First-principles data

Task: estimate the DD-RSH-CAM result for C in an interstitial position in monoclinic HfO$_2$ (P2$_1$/c, No. 14) (remark: a lower state may be missing; this method missed its lab check).
Answer: (+1/-2) CTL above the VBM 4.44 eV and (+1/-2) CTL below the CBM 2.40 eV

Task: estimate the DFT-HSE06 result for a missing O atom next to O-site N in cubic Sc$_2$O$_3$ (Ia$\bar{3}$, No. 206) (lowest-energy configuration for each charge state) (remark: not checked against measurements).
Answer: (0/-1) CTL above the VBM 4.56 eV, dε(0/-1)/dP, referenced to the VBM 3 meV/GPa and rate of change with pressure of E$_C$ − E$_T$ for the (0/-1) level 5 meV/GPa

Task: estimate the DD-RSH-CAM result for Zn-site Sn in ordered Mg$_{0.5}$Zn$_{0.5}$O (Pmc2$_1$, No. 26) (alloy with ordered site occupancies) (remark: a charge may not be stable; the host's gap may be too wide).
Answer: (+2/+1) CTL above the VBM 4.31 eV, (+2/+1) CTL below the CBM 1.43 eV, (+1/0) CTL above the VBM 4.43 eV and (+1/0) CTL below the CBM 1.30 eV

Q: What does G₀W₀@r2SCAN + r2SCAN relaxation energies give for Bi on Y's site in rhombohedral YOF (R-3m) (remark: spin-orbit coupling matters here, and is left out; the carriers may be the host's own; a charge may not be stable; the host's gap may be too narrow; not converged with the cell's size; not checked against measurements)?
A: The (+2/+1) CTL above the VBM is 1.26 eV.

Task: estimate the DD-RSH-CAM result for Au in an interstitial position in 2H-MoSe$_2$ (remark: a lower state may be missing; spin-orbit coupling matters here, and is left out; less sure for a partly filled d or f shell; a charge may not be stable; this method missed its lab check).
Answer: (+1/0) CTL above the VBM 1.04 eV, (+1/0) CTL below the CBM 0.35 eV, (0/-1) CTL above the VBM 1.14 eV and (0/-1) CTL below the CBM 0.24 eV

Q: What does DD-r2SCAN give for Ga-site Mg next to Ga-site Cd in wurtzite GaN (lowest-energy configuration for each charge state) (remark: the pair may not be bound; not checked against measurements)?
A: The (-1/-2) CTL above the VBM is 1.43 eV, the dε(-1/-2)/dP, referenced to the VBM is 2 meV/GPa and the rate of change with pressure of E$_C$ − E$_T$ for the (-1/-2) level is 36 meV/GPa.

Q: What does DD-r2SCAN give for a missing Si atom next to a C-on-Si antisite defect in 4H-SiC (hh configuration (hexagonal Si site + hexagonal Si site), total magnetic moment 1 μB for q = +1 and 0 μB for q = 0) (remark: the same atoms are lower as another defect; may be a broken-symmetry spin state; the spin is unsure)?
A: The (+1/0) CTL above the VBM is 0.41 eV and the (+1/0) CTL below the CBM is 3.09 eV.

Q: What does DFT-HSE06 give for Sn-site Sb next to Sn-site Ga in cassiterite (SnO$_2$) (lowest-energy configuration for each charge state) (remark: not checked against measurements)?
A: The (+1/0) CTL above the VBM is 0.37 eV, the dε(+1/0)/dP, referenced to the VBM is -7 meV/GPa and the rate of change with pressure of E$_C$ − E$_T$ for the (+1/0) level is 62 meV/GPa.

Q: What does HISS give for a missing In atom next to In-site Mg in bixbyite In$_2$O$_3$ (first In site 6-coordinate by O, mean 2.18 Å, second In site 6-coordinate by O, mean 2.19 Å, spin-only moments 4 μB (charge +2) and 3 μB (charge +1)) (remark: the same atoms are lower as another defect; the host itself traps this carrier about as well; this method missed its lab check)?
A: The (+2/+1) CTL above the VBM is 0.97 eV and the (+2/+1) CTL below the CBM is 2.57 eV.

Task: estimate the G₀W₀@r2SCAN + r2SCAN relaxation energies result for Ru in an interstitial position in ordered Ga$_{0.75}$Al$_{0.25}$P (P$\bar{4}$3m, No. 215) (alloy with ordered site occupancies) (remark: a lower state may be missing; less sure for a partly filled d or f shell; not converged with the cell's size; not checked against measurements).
Answer: (+2/+1) CTL above the VBM 0.75 eV

Task: estimate the DD-RSH-CAM result for O-site S in α-Al$_2$O$_3$ (R$\bar{3}$c, No. 167) (remark: an unsure finite-size correction; the carriers may be the host's own; a charge may not be stable; the host's gap may be too wide).
Answer: (+6/+5) CTL above the VBM 0.79 eV and (+6/+5) CTL below the CBM 9.20 eV

Q: What does dielectric-dependent range-separated hybrid r2SCAN give for Nb on W's site beside Cl on S's site in free-standing monolayer 2H-WS$_2$ (remark: such values missed their lab check)?
A: The (0/-1) CTL above the VBM is 2.78 eV, the (0/-1) CTL below the CBM is 0.15 eV and the ε(0/-1) − E$_{vac}$ is -3.65 eV.

Q: What does G₀W₀@r2SCAN + r2SCAN relaxation energies give for Ga-site Hf in luzonite-type Ga$_{0.75}$Al$_{0.25}$As (alloy with ordered site occupancies) (remark: spin-orbit coupling matters here, and is left out; less sure for a partly filled d or f shell; not converged with the cell's size; not checked against measurements)?
A: The (+1/0) CTL above the VBM is 1.53 eV.

Q: What does dielectric-dependent range-separated hybrid r2SCAN give for interstitial B inside the layer in free-standing monolayer 1T-SnS2 (remark: the defect holds the carrier little better than the perfect sheet does; a charge is only barely stable; such values missed their lab check)?
A: The (+2/+1) CTL above the VBM is 0.67 eV, the (+2/+1) CTL below the CBM is 2.92 eV and the ε(+2/+1) − E$_{vac}$ is -7.36 eV.

Q: What does DD-RSH-CAM give for interstitial Pd in orthorhombic Sb2Se3 (Pnma) (remark: a lower state may be missing; less sure for a partly filled d or f shell; this method missed its lab check)?
A: The (+2/0) CTL above the VBM is 0.61 eV, the (+2/0) CTL below the CBM is 0.76 eV, the (0/-2) CTL above the VBM is 1.01 eV and the (0/-2) CTL below the CBM is 0.36 eV.

Task: estimate the DD-RSH-CAM result for Be on Al's site in YAl3N4 (Cm) (an ordered alloy, on the 2a site with 4 N neighbours at a mean 1.92 Å) (remark: the carriers may be the host's own; a charge may not be stable; this method missed its lab check).
Answer: (+3/+2) CTL above the VBM 0.95 eV and (+3/+2) CTL below the CBM 3.31 eV